Computed values

| Compound | Space group | System | Method | Remark | Result |
|---|---|---|---|---|---|
| CoIrW$_{2}$ | #139 | - | hybrid DFT (HSE06) | - | lowest optical phonon frequency at Γ (imaginary shown as negative) 135.7 cm⁻¹ |
| Ga$_{2}$B$_{3}$As$_{3}$Sb$_{2}$ | #44 | - | DFT-PBEsol | - | formation enthalpy 0.14 eV per atom |
| Ag$_{3}$PO$_{4}$ | #164 | -0.5% uniaxial strain along [11-20] | DFT (r2SCAN) | without LO-TO splitting | ω$_{max}$(Γ) 1002 cm⁻¹ |
| ordered Sn$_{0.2}$Ge$_{0.1}$Si$_{0.7}$ | #160 | - | DFT-PBEsol | - | bulk elastic modulus 74 GPa |